Simulation summary

a Si vacancy with added H near the interface of amorphous SiO2 on amorphous InGaZnO4, 1.8 Å into the amorphous SiO2 from interface 1; hybrid DFT (HSE06) (remark: one site in one model; the passivant doesn't stay bonded at the defect; includes a wider rearrangement of the stack; its depth differs with its charge; this method missed its lab check); +3/+1 CTL referenced to the VBM of amorphous InGaZnO₄ 0.30 eV